DFT results

* Nb12InSi4C6Bi (P-6): DFT-r2SCAN compression modulus 191 GPa
* Mo$_6$Re (C2/m, no. 12): DFT-r2SCAN formation energy from the elements 0.03 eV per atom